Calculated properties

## La2Rh3Au (R-3m)
MACE-MPA-0 (machine-learned potential) results
E_f: -0.70 eV per atom

## Rb2Pb2S3 (C2/m, monoclinic)
HSE06 hybrid DFT results
E_f: -0.78 eV per atom

## C2Si3 (Cm, monoclinic)
DFT (PBEsol) results
E_f: 0.44 eV per atom

## Cu2ZrP2 (P-3m1, trigonal)
HSE06 hybrid DFT results
E_f: -0.78 eV per atom

## Ba2CN2Br2 (C2/m)
r²SCAN+D4 results
E_f: -1.76 eV per atom

## In2B2PAs3 (Cm, monoclinic)
HSE06 hybrid DFT results
E_f: 0.11 eV per atom

## ScKF4 (P4/mmm, tetragonal)
WC results
E_f: -3.51 eV per atom

## SnSi4 (C2/m)
DFT (PBEsol) results
E_f: 0.08 eV per atom

## BaCd2AgGe (I4mm, tetragonal)
vdW-DF-C09 results
remark: doubtful: it includes the strain energy of another functional's geometry
E_f: -0.38 eV per atom

## Cs3Au2Br (Immm, orthorhombic)
HSE06 hybrid DFT results
E_f: -0.82 eV per atom

## Cu2Ta3 (P-3m1, trigonal)
LAK results
E_f: 0.49 eV per atom

## V3Mo5 (Im-3m, cubic)
PET-OMAD-S (machine-learned potential) results
E_f: -0.12 eV per atom